Sr₄ZnCdP₂As₂ (space group #6)
functional: GGA-PBEsol
polycrystalline shear wave velocity: 1.933 km s⁻¹
Debye temperature from elastic wave velocities: 212.3 K

CsTlSnF6 (space group P312)
functional: r²SCAN
ΔHf: -2.70 eV per atom

α-quartz GeO₂, under biaxial strain of +1.5% in the (0001) plane
functional: r²SCAN
ε(0): 5.9
expt.: unstrained GeO2 (phase not stated): static permittivity 7.44 (in the basal plane, 298 K, infrared)

HfFe₄Pd (space group #216), shear strain of +4.5% between the [110] and [001] directions
functional: GGA-PBEsol
average DOS within approximately ±0.2 eV of the Fermi level: 0.985 states/eV per atom
spin polarization near the Fermi level: -20.54 %
highest spin moment of any atom: 2.029 Bohr magnetons
E_strain: 8.920 meV/atom
shear stress component: 5.006 GPa

MgCN₂ (space group #194), uniaxial [11̄00] strain of -2.4%
functional: GGA-PBEsol
E_strain: 2.731 meV/atom
σ_uniaxial (tensile > 0): -3.201 GPa

PbSn₄SeTe₄ (space group #107)
functional: HISS
electron band mass: 0.23 m0

Ta₅Mo (space group #164)
functional: SevenNet-0 (machine-learned potential)
remark: without LO-TO splitting
ω_max(Γ): 133 1/cm

In₃Ga₂B₂Bi₇ (space group #160)
functional: DFT-LDA
average DOS within approximately ±0.4 eV of the Fermi level: 0.223 states/eV per atom

TiIrCdAl (space group F-43m)
functional: AK13
electron band mass: 1.55 m0

YInGe₂O₇ (space group #5), under biaxial strain of +2% in the (001) plane
functional: HSE
calculated lowest direct band-gap energy E_dir: 4.575 eV

AgInSSe (space group #24)
functional: r²SCAN
average volume per atom: 26.2 Å³ per atom

Hf₂GaZn₃ (space group #166)
functional: PET-OMAD-S (machine-learned potential)
ΔHf: -0.33 eV per atom